Calculated properties

Formula & Symmetry & Theory & Result \\
\hline
MnZrS$_3$ & P2$_1$/m & DFT-r2SCAN & one-dimensional r.m.s. amplitude of vibration of manganese atoms at 0 K 0.050 Å; one-dimensional r.m.s. amplitude of vibration of zirconium atoms at 0 K 0.036 Å; one-dimensional r.m.s. amplitude of vibration of sulfur atoms at 0 K 0.049 Å \\
Rb6MgS4 & P63mc & r²SCAN+rVV10 & one-dimensional r.m.s. amplitude of vibration of rubidium atoms at 0 K 0.055 Å; one-dimensional r.m.s. amplitude of vibration of magnesium atoms at 0 K 0.059 Å; one-dimensional r.m.s. amplitude of vibration of sulfur atoms at 0 K 0.060 Å \\
δ-BiB$_3$O$_6$ & - & DFT-r2SCAN & one-dimensional r.m.s. amplitude of vibration of bismuth atoms at 0 K 0.031 Å; one-dimensional r.m.s. amplitude of vibration of boron atoms at 0 K 0.048 Å; one-dimensional r.m.s. amplitude of vibration of oxygen atoms at 0 K 0.049 Å \\
Li2VF6 & P42/mnm & r²SCAN+U & one-dimensional r.m.s. amplitude of vibration of lithium atoms at 0 K 0.090 Å; one-dimensional r.m.s. amplitude of vibration of vanadium atoms at 0 K 0.040 Å; one-dimensional r.m.s. amplitude of vibration of fluorine atoms at 0 K 0.063 Å \\
Co2GaAl & Fm-3m & DFT-r2SCAN & one-dimensional r.m.s. amplitude of vibration of cobalt atoms at 0 K 0.038 Å; one-dimensional r.m.s. amplitude of vibration of gallium atoms at 0 K 0.037 Å; one-dimensional r.m.s. amplitude of vibration of aluminum atoms at 0 K 0.046 Å \\
AgB$_2$O$_4$ & I$\bar{4}$2d & DFT-r2SCAN & one-dimensional r.m.s. amplitude of vibration of silver atoms at 0 K 0.035 Å; one-dimensional r.m.s. amplitude of vibration of boron atoms at 0 K 0.049 Å; one-dimensional r.m.s. amplitude of vibration of oxygen atoms at 0 K 0.050 Å \\
YIn(PO$_4$)$_2$ & I$\bar{4}$m2 & DFT-r2SCAN & one-dimensional r.m.s. amplitude of vibration of yttrium atoms at 0 K 0.033 Å; one-dimensional r.m.s. amplitude of vibration of indium atoms at 0 K 0.034 Å; one-dimensional r.m.s. amplitude of vibration of phosphorus atoms at 0 K 0.038 Å; one-dimensional r.m.s. amplitude of vibration of oxygen atoms at 0 K 0.056 Å \\
Ca$_2$CuAlO$_5$ & Ima2 & DFT-r2SCAN & one-dimensional r.m.s. amplitude of vibration of calcium atoms at 0 K 0.047 Å; one-dimensional r.m.s. amplitude of vibration of copper atoms at 0 K 0.036 Å; one-dimensional r.m.s. amplitude of vibration of aluminum atoms at 0 K 0.043 Å; one-dimensional r.m.s. amplitude of vibration of oxygen atoms at 0 K 0.057 Å \\